DFT results

harmonic transition-state theory on rev-vdW-DF2 run on reaction Mo(C6H6)2* → Mo(cyclo[CCHCHCHCHCH])(C6H6)* + H* on Mo(110) precovered with 1.1 C6H6 per nm², A = 1.75 nm² (remark: this method missed its lab check on clean surfaces' barriers; may be too fast, as any rise to the separated fragments isn't counted) finished: log10 kf(200 °C) in s⁻¹ = 6.5, log10 kf(300 °C) in s⁻¹ = 7.6, log10 kf(400 °C) in s⁻¹ = 8.4
harmonic transition-state theory on RPBE//rev-vdW-DF2 run on *CH2 → *CH + *H on t-MoSi2(112) (tetragonal phase, Si-terminated) finished: log10 kf(200 °C) in s⁻¹ = 5.7, log10 kf(300 °C) in s⁻¹ = 7.0, log10 kf(400 °C) in s⁻¹ = 7.9